## KCoO (I4/mmm, No. 139)
r²SCAN results
formation enthalpy: -1.02 eV/atom

## TiPt₃ (P6₃/mmc, No. 194)
r²SCAN results
total magnetic moment per atom: 0.00 Bohr magnetons per atom

## TiInB (P3̄m1, No. 164)
r²SCAN results
formation enthalpy: -0.65 eV/atom

## BPH (P-3m1)
r²SCAN results
total magnetic moment per atom: 0.00 Bohr magnetons per atom

## KCa₆O₆(O₂) (P2₁/c, No. 14)
r²SCAN+U results
volume per atom: 14.1 Å^3/atom

## Nb₅WOs₂ (P3₁21, No. 152), (022̄1)-oriented surface
r²SCAN results
γ_surf: 3.07 J/m²

## Al₁₅Ti₈IrO₄₀ (P1, No. 1), (110)-oriented surface
r²SCAN results
γ_surf: 1.34 J/m²

## Cu₃VTe₂S₂ (Cmm2, No. 35)
r²SCAN+rVV10 results
formation enthalpy: -0.48 eV/atom

## gadolinium zirconate pyrochlore
r²SCAN results
remark: with most of the surface rearranged
elongation of the equilibrium crystal habit: 1
degree of flatness of the equilibrium particle shape: 1
surface energy weighted by Wulff facet area fractions: 1.23 J/m²
formation energy E_f of 5 nm NPs: -3.613 eV/atom
sphericity of the equilibrium crystal shape: 0.93

## Ca15RuO16 (Im-3m)
r²SCAN results
compression modulus: 123 GPa

## LiTa₇O₁₂ (P3̄1m, No. 162)
r²SCAN, with faces that a learned potential relaxed and DFT didn't results
nanoparticle formation energy ΔEf at a size of 5 nm, using slab models relaxed only with a machine-learned interatomic potential: -2.474 eV/atom

## Mg2TlSn2As5 (P1), (110) surface
r²SCAN results
γ_surf: 0.65 J/m²